{"compound": "Cu7MgO20Y8", "space_group": "No. 1", "method": "r2SCAN shifted to the HSE06 gap", "refractive index at 589 nm for light polarized at 7° to a": 1.93, "refractive index n in the crystallographic c direction at λ = 589 nm": 2.01, "n(589 nm, E nearly ⊥ ac)": 2.03}
{"compound": "MgNa2O6Pt2", "space_group": "No. 12", "method": "r²SCAN", "volume [Å3/atom]": 11.9}
{"compound": "BaPd2Si", "space_group": "No. 194", "method": "r²SCAN", "formation energy from the elements [eV per atom]": -0.70}
{"compound": "Cl2HLa", "space_group": "No. 194", "method": "r2SCAN+rVV10 shifted to the HSE06 gap", "no(589 nm)": 2.01, "refractive index n in the crystallographic c direction at λ = 589 nm": 1.86}
{"compound": "PbS2", "space_group": "No. 140", "method": "r²SCAN", "electric field gradient Vzz at Pb [×10²¹ V/m²]": 2.61, "EFG asymmetry parameter η at the Pb site": 0.00, "electric field gradient Vzz at S [×10²¹ V/m²]": 23.2, "EFG asymmetry parameter η at the S site": 0.02, "modulus of the sulfur nuclear quadrupole coupling e²Qq/h [MHz]": 39.0, "highest-frequency S NQR line [MHz]": 19.5}
{"compound": "Mg2Pt3RhSi4", "space_group": "No. 115", "method": "r²SCAN", "average partial charge on magnesium by Bader partitioning [e]": 1.67, "average partial charge on rhodium by Bader partitioning [e]": -0.88, "average partial charge on platinum by Bader partitioning [e]": -2.16, "average partial charge on silicon by Bader partitioning [e]": 1.01}
{"compound": "FeO8V3Zn2", "space_group": "No. 166", "method": "r2SCAN+U", "ΔE_hull [meV per atom]": 1, "ρ [g cm⁻³]": 5.20}
{"compound": "K3Mg2CdCl9", "space_group": "P-3m1", "method": "r2SCAN+rVV10 shifted to the HSE06 gap", "no(589 nm)": 1.70, "refractive index n in the crystallographic c direction at λ = 589 nm": 1.71}
{"compound": "BaF4O2W", "space_group": "No. 13", "method": "r²SCAN", "average partial charge on barium by Bader partitioning [e]": 1.77, "average partial charge on tungsten by Bader partitioning [e]": 3.19, "average partial charge on oxygen by Bader partitioning [e]": -0.99, "average partial charge on fluorine by Bader partitioning [e]": -0.75}
{"compound": "Ca3Zn2Si3", "space_group": "Cmcm", "method": "r²SCAN", "average partial charge on calcium by Bader partitioning [e]": 1.38, "average partial charge on zinc by Bader partitioning [e]": -0.36, "average partial charge on silicon by Bader partitioning [e]": -1.14}
{"compound": "Nb2RuAu", "space_group": "P4/mmm", "method": "r²SCAN", "colour parameter L*": 83, "CIE a*": 0.00, "b* value": 4, "metric chroma C*ab": 4}
{"compound": "Rh9Ta2V", "space_group": "No. 123", "method": "r²SCAN", "average partial charge on tantalum by Bader partitioning [e]": 1.60, "average partial charge on vanadium by Bader partitioning [e]": 1.29, "average partial charge on rhodium by Bader partitioning [e]": -0.50}
{"compound": "NiO2Pt", "space_group": "No. 166", "method": "r2SCAN+U", "compression modulus [GPa]": 201}
{"compound": "Ga2Ir", "space_group": "No. 63", "method": "r²SCAN", "colour parameter L*": 71, "CIE a*": 2, "b* value": -1, "metric chroma C*ab": 2}
{"compound": "I2S2Zr", "space_group": "No. 2", "method": "r2SCAN+rVV10", "stiffness coefficient c45 [GPa]": -0.2, "stiffness coefficient c46 [GPa]": 0.0, "stiffness coefficient c56 [GPa]": -0.9}
{"compound": "Cu2FePd2", "space_group": "No. 12", "method": "r²SCAN", "magnetization M [μB/atom]": 0.72}